formula, space group, system, method, result
cubic KSbO3, Fd-3m, -, r2SCAN+rVV10, bulk modulus B_0 135 GPa
monoclinic Ti4CN, P21/c, -, DFT-r2SCAN, atomic volume 12.7 Å³ per atom
tetragonal PbPt2Tb2, P4/mbm, "neutral terbium-site vacancy, Tb-rich regime", DFT-r2SCAN, formation energy E_f 4.07 eV
ThRhSn, P-62m, "neutral Th vacancy, Th-rich", DFT-r2SCAN, formation energy E_f 3.14 eV
triclinic Mn7CoCu8O16, P-1, -, r2SCAN+U, atomic volume 11.5 Å³ per atom
epsilon-InSe, P-6m2, neutral selenium-site vacancy, r2SCAN+rVV10, change in total cell magnetization due to one vacancy 0.00 μ_B
triclinic Ca8Nb7O32P, P1, spin polarization neglected, DFT-r2SCAN, enthalpy of formation -2.81 eV/atom
orthorhombic Bi3In3Pu2, Pmmm, -, DFT-r2SCAN, bulk modulus B_0 52 GPa